First-principles data

Q: What does rev-vdW-DF2 give for Ga2BiBr (P-6m2, hexagonal)?
A: The average DOS within approximately ±0.2 eV of the Fermi level is 0.259 states/eV per atom.

Task: estimate the DFT (PBEsol) result for MgSiAs2 (Pna21, orthorhombic).
Answer: density ρ 3.575 g cm⁻³, average nearest-neighbor distance 2.412 angstrom, unit-cell parameter a 6.838 angstrom, unit cell dimension b 8.332 angstrom, unit cell dimension c 6.596 angstrom and mean distance d_avg of the 4 nearest atoms from the As site 2.489 angstrom